formula; functional; nearest-neighbor Se distance at the saddle point of the minimum-barrier hop [angstrom]; hTS of the easiest hop (zero at the clean surface's outermost atom) [angstrom]; net Bader charge at the saddle point of the lowest-energy hopping path [e]; abs(μ_spin) on the adatom (Hirshfeld, easiest-hop saddle) [μB]
Ru single adatom on one-layer WSe2, 1.5% biaxial stretch; r2SCAN+rVV10; 2.43; 1.80; 0.21; 1.80